| formula | system | method | remark | shortest centre–ligand Mn–C bond distance [angstrom] | maximum centre-to-ligand Mn–C distance [angstrom] | smallest angle between two Mn–C bonds at the same Mn atom [degrees] | widest C–Mn–C angle [degrees] |
|---|---|---|---|---|---|---|---|
| gaseous Mn(CF3)(CO)4⁺ | doublet, cation of: tetracarbonyl(trifluoromethyl)manganese | ωB97X-D3(BJ) | a ground state's spin is unsure | 1.933 | 2.060 | 88 | 176 |